DFT results

rhombohedral BaBiO₃, vacancy on the oxygen sublattice by hybrid DFT (HSE06) => (+2/0) transition level above the valence band 0.49 eV, (+2/0) transition level below the conduction band 0.27 eV
RbCu₂VS₄ (Ama2), sulfur self-interstitial by hybrid DFT (HSE06) => (0/−1) acceptor level above the valence band 1.83 eV, (0/−1) acceptor level below the conduction band 0.31 eV
MgHgZn₂S₄ (I4̄2m), aluminum on the magnesium site by r²SCAN with HSE06 band edges => (+1/0) donor level above the valence band 2.65 eV, (+1/0) donor level below the conduction band 0.03 eV
10H-ZnS, aluminum on the zinc site, position 2a, x/a = 0, y/b = 0, z/c = 0.2 by r²SCAN with HSE06 band edges => (+1/0) donor level above the valence band 3.34 eV, (+1/0) donor level below the conduction band 0.04 eV [observed: ZnS (phase not stated): defect level below the conduction band = 0.1 eV (for Al, donor, Al on Zn site)]
SrGeTeO₆ (P312), fluorine on the oxygen site by hybrid DFT (HSE06) => (+1/0) donor level above the valence band 3.87 eV, (+1/0) donor level below the conduction band 1.26 eV, (0/−1) acceptor level above the valence band 3.87 eV, (0/−1) acceptor level below the conduction band 1.26 eV
rutile GeO2 (P42/mnm), Ge vacancy by hybrid DFT (HSE06) => (+1/0) donor level above the valence band 0.72 eV, (+1/0) donor level below the conduction band 3.01 eV, (0/−3) transition level above the valence band 1.91 eV, (0/−3) transition level below the conduction band 1.82 eV, (−3/−4) transition level above the valence band 2.18 eV, (−3/−4) transition level below the conduction band 1.55 eV
stannite-type Cu₂ZnGeS₄, aluminum on the germanium site by r²SCAN with HSE06 band edges => (0/−1) acceptor level above the valence band 0.09 eV, (0/−1) acceptor level below the conduction band 1.55 eV
MgCdSi₂P₄ (I4̄), indium on the cadmium site by r²SCAN with HSE06 band edges => (+1/0) donor level above the valence band 2.07 eV, (+1/0) donor level below the conduction band 0.04 eV
wurtzite AlN, carbon on the nitrogen site neighboring boron on the aluminum site by hybrid DFT (HSE06) (remark: B_Al–C_N(+3) has rearranged away from the named sites) => (+3/+2) triple donor level above the valence band 0.97 eV, (+3/+2) triple donor level below the conduction band 4.63 eV
ordered In₀.₅Ga₀.₅N (Pmc2₁), interstitial hydrogen by hybrid DFT (HSE06) => (+1/0) donor level above the valence band 1.57 eV, (+1/0) donor level below the conduction band 0.01 eV
PtOF2 (Pca21), S on O's site by r²SCAN+rVV10 with HSE06 band edges => (+1/0) donor level above the valence band 0.18 eV, (+1/0) donor level below the conduction band 2.24 eV
BiSb₃Se₆ (P2₁/m), selenium on the bismuth site by DD-RSH-CAM (remark: further charges may be stable) => (+1/−1) transition level above the valence band 0.03 eV, (+1/−1) transition level below the conduction band 0.73 eV
xenotime TbPO₄, zirconium on the terbium site by r²SCAN with HSE06 band edges (remark: 4f levels left out) => (+1/0) donor level above the valence band 5.13 eV, (+1/0) donor level below the conduction band 2.75 eV, (0/−1) acceptor level above the valence band 7.11 eV, (0/−1) acceptor level below the conduction band 0.77 eV
SrCuSF (P4/nmm), sulfur on the fluorine site by r²SCAN with HSE06 band edges (remark: further charges may be stable) => (0/−1) acceptor level above the valence band 0.31 eV, (0/−1) acceptor level below the conduction band 2.56 eV
K₃P₆N₁₁ (P4₁32), nitrogen self-interstitial by r²SCAN with HSE06 band edges => (+2/+1) double donor level above the valence band 0.46 eV, (+2/+1) double donor level below the conduction band 4.94 eV, (+1/0) donor level above the valence band 2.01 eV, (+1/0) donor level below the conduction band 3.38 eV
Rb₄ThMo₄O₁₆ (C2/c), molybdenum on the thorium site by hybrid DFT (HSE06) => (+2/+1) double donor level above the valence band 1.89 eV, (+2/+1) double donor level below the conduction band 3.26 eV, (+1/0) donor level above the valence band 2.80 eV, (+1/0) donor level below the conduction band 2.34 eV, (0/−1) acceptor level above the valence band 3.90 eV, (0/−1) acceptor level below the conduction band 1.24 eV
InSiTe (R3̄m), vacancy on the silicon sublattice by DD-RSH-CAM (remark: further charges may be stable) => (−1/−2) double acceptor level above the valence band 0.42 eV, (−1/−2) double acceptor level below the conduction band 0.50 eV
LiHo₃Ge₂O₈F₂ (C2/c), antimony on the germanium site by DD-RSH-CAM (remark: 4f levels left out) => (+1/−1) transition level above the valence band 5.64 eV, (+1/−1) transition level below the conduction band 2.46 eV
bixbyite In₂O₃ (Ia3̄), molybdenum on the indium site neighboring germanium on the indium site by PBE0 => (+4/+3) transition level above the valence band 1.77 eV
C (Fd-3m), Mg on C's site by hybrid DFT (HSE06) => (+1/0) donor level above the valence band 1.42 eV, (+1/0) donor level below the conduction band 3.88 eV, (0/−1) acceptor level above the valence band 2.13 eV, (0/−1) acceptor level below the conduction band 3.17 eV, (−1/−2) double acceptor level above the valence band 3.00 eV, (−1/−2) double acceptor level below the conduction band 2.30 eV
La₃AgSiSe₇ (P6₃), strontium on the silver site by r²SCAN with HSE06 band edges => (+1/0) donor level above the valence band 2.31 eV, (+1/0) donor level below the conduction band 0.05 eV
quartz (SiO₂) (P3₂21), nitrogen on the oxygen site neighboring gallium on the silicon site by DFT (r2SCAN) (remark: the host may rearrange around Ga_Si–N_O(+3); Ga_Si–N_O(+3) may not be converged) => (+3/+1) transition level above the valence band 0.08 eV
beta-Ga2O3 (C2/m), S on O's site next to a vacancy of Ga by hybrid DFT (HSE06) (remark: S_O–v_Ga(+3) can rearrange into a lower defect; S_O–v_Ga can rearrange into a lower defect) => (+3/0) transition level above the valence band 2.53 eV, (+3/0) transition level below the conduction band 1.65 eV
α-V₂O₅, sulfur on the oxygen site, Wyck. 4e, frac. coords [0.25, 0.1, 0.49] by r²SCAN+rVV10 with HSE06 band edges (remark: further charges may be stable) => (+4/0) transition level above the valence band 2.29 eV, (+4/0) transition level below the conduction band 0.97 eV
ScTiSbO₆ (P3̄1c), chromium on the scandium site by hybrid DFT (HSE06) => (0/−1) acceptor level above the valence band 4.05 eV, (0/−1) acceptor level below the conduction band 0.39 eV
Sr₂P₆O₁₇ (P2₁), chlorine on the oxygen site, position 2a, x/a = 0.46, y/b = 0.52, z/c = 0.56 by r²SCAN with HSE06 band edges => (+1/−1) transition level above the valence band 4.26 eV, (+1/−1) transition level below the conduction band 3.23 eV
La2Si2O7 (P1), Zr on La's site, site 1a at 0.31 0.0 0.49 by hybrid DFT (HSE06) => (+1/0) donor level above the valence band 4.93 eV, (+1/0) donor level below the conduction band 1.23 eV, (0/−1) acceptor level above the valence band 5.88 eV, (0/−1) acceptor level below the conduction band 0.28 eV
SrCu₂O₂ (I4₁/amd), thulium on the strontium site by r²SCAN with HSE06 band edges (remark: 4f levels left out) => (+1/−1) transition level above the valence band 3.04 eV, (+1/−1) transition level below the conduction band 0.15 eV
Hg₄BeSe₅ (I4̄), mercury self-interstitial by r²SCAN+rVV10 with HSE06 band edges (remark: further charges may be stable) => (+2/+1) double donor level above the valence band 0.61 eV, (+2/+1) double donor level below the conduction band 0.01 eV, (+1/0) donor level above the valence band 0.62 eV, (+1/0) donor level below the conduction band 0.00 eV
Zn₇P₁₀ (Fdd2), sulfur on the phosphorus site, on the 16b lattice site at 0.08, 0.25, 0.21 by hybrid DFT (HSE06) (remark: further charges may be stable) => (+1/0) donor level above the valence band 2.10 eV, (+1/0) donor level below the conduction band 0.02 eV
baddeleyite-type NbON, titanium on the niobium site by hybrid DFT (HSE06) => (0/−1) acceptor level above the valence band 0.43 eV, (0/−1) acceptor level below the conduction band 2.33 eV
Li₂Pt(IO₃)₆ (P3), nitrogen on the oxygen site, crystallographic site 3d, (x, y, z) = (0.53, 0.39, 0.32) by hybrid DFT (HSE06) (remark: further charges may be stable) => (+3/+2) triple donor level above the valence band 1.01 eV, (+3/+2) triple donor level below the conduction band 2.53 eV, (+2/+1) double donor level above the valence band 1.19 eV, (+2/+1) double donor level below the conduction band 2.35 eV, (+1/0) donor level above the valence band 1.68 eV, (+1/0) donor level below the conduction band 1.85 eV